non-crystalline La2Si2O7, reaction Si-O + H2O → Si-OH + H-O of one molecule with one Si-O bond, at one 1.59 Å bond picked as typical, with the attacked Si bonded to 4 O, and the leaving O to 1 Si and 2 La at angles of 95° and 119° to the bond by transition-state theory on r2SCAN+rVV10 (remark: not checked against measurements; a learned potential made the glass; other bonds change too; the attacked bond doesn't fully break; no tunnelling or back reaction) => log10 of the attempt frequency in s⁻¹ at 25 °C, including the zero-point energy factor 14.6, log10 of the attempt frequency in s⁻¹ at 400 °C, including the zero-point energy factor 13.8, log10 of the attempt frequency in s⁻¹ at 900 °C, including the zero-point energy factor 13.5
gaseous FeCpEt(CO)2 by PBE0-D3(BJ) => r_min(Fe–C), centre to ligand 1.738 Å, d_max(Fe-C), center to ligand 2.101 Å, intrinsic atomic orbital charge on the central Fe 0.70 e, QTAIM atomic charge q(Fe) at the central atom 0.81 e
N vacancy near the interface of SiO2 deposited on the polar faces of GaN, 3.9 Å into the GaN from interface 1, the Ga face, (0001), of GaN against SiO2, at a site bonded to 4 Ga by HSE06 (remark: one site in one model; not converged with the cell's size; this method missed its lab check) => configuration-coordinate difference ΔQ between the +3 and +1 charge states 7.9 amu^½ Å
the aqueous equilibrium [TaO(OH)3(H2O)2] + C7H6O2 ⇌ [Ta(C7H5O2)(OH)4(H2O)] + H2O, ligand, in any protonation state: benzoate by PBE0-D3(BJ)/SMD//B3LYP-D4 with no outer waters (remark: not checked against measurements, and ωB97M-V/SMD's mean absolute error on binding constants is 8.1 log units) => log10(Keq) at T = 25 °C 5.4